Simulation summary

According to r2SCAN, the (001) facet of Ta₂OsAu (P4/nmm) (remark: on (001), next to Au) has an energy barrier for dissociating gaseous H₂O on the surface (r²SCAN) of 1.28 eV, a kinetic barrier to dissociation of surface-bound H₂O with the r2SCAN meta-GGA of 1.51 eV, a TS energy for H₂O bond scission calculated with the r2SCAN meta-GGA of 1.28 eV and an adsorption energy ΔE_ads of H₂O dissociated into neighboring fragments, calculated with r2SCAN of 0.81 eV.